First-principles data

formula; symmetry; theory; result
sulvanite-type Cu3NbTe4; -; DFT-r2SCAN; "implicit (volume expansion) part of the temperature derivative of the energy gap at 300 K 0.06 meV/K; lattice expansion contribution to the zero-point renormalization of the band gap 6 meV; implicit (lattice dilation) shift of E_g at 300 K from its static-lattice value 20 meV"
Al6Ge5; R-3c; DFT-r2SCAN; "implicit (volume expansion) part of the temperature derivative of the energy gap at 300 K -0.07 meV/K; lattice expansion contribution to the zero-point renormalization of the band gap -9 meV; implicit (lattice dilation) shift of E_g at 300 K from its static-lattice value -23 meV"
2H-tungsten(IV) selenide; -; DFT-r2SCAN; "electron-phonon contribution to the band gap temperature coefficient at 300 K (fixed lattice) -0.18 meV/K; constant-volume zero-point band-gap renormalisation -25 meV; phonon-induced band gap shift at 300 K (fixed lattice, including zero-point motion) -61 meV"
cubic perovskite RbMgF3; Pm-3m; DFT-r2SCAN; "electron-phonon contribution to the band gap temperature coefficient at 300 K (fixed lattice) -1.39 meV/K; constant-volume zero-point band-gap renormalisation -725 meV; phonon-induced band gap shift at 300 K (fixed lattice, including zero-point motion) -948 meV"
titanium trisulphide (TiS3); P2_1/m; DFT-r2SCAN; "electron-phonon contribution to the band gap temperature coefficient at 300 K (fixed lattice) -0.06 meV/K; constant-volume zero-point band-gap renormalisation -36 meV; phonon-induced band gap shift at 300 K (fixed lattice, including zero-point motion) -44 meV"
orthorhombic barium metagermanate; -; DFT-r2SCAN; "implicit (volume expansion) part of the temperature derivative of the energy gap at 300 K -0.14 meV/K; lattice expansion contribution to the zero-point renormalization of the band gap -20 meV; implicit (lattice dilation) shift of E_g at 300 K from its static-lattice value -50 meV"
Cu3TaTe4; P-43m; DFT-r2SCAN; "implicit (volume expansion) part of the temperature derivative of the energy gap at 300 K 0.07 meV/K; lattice expansion contribution to the zero-point renormalization of the band gap 7 meV; implicit (lattice dilation) shift of E_g at 300 K from its static-lattice value 23 meV"
Cd4SeS3; Pmn21; DFT-r2SCAN; "electron-phonon contribution to the band gap temperature coefficient at 300 K (fixed lattice) -0.37 meV/K; constant-volume zero-point band-gap renormalisation -80 meV; phonon-induced band gap shift at 300 K (fixed lattice, including zero-point motion) -161 meV"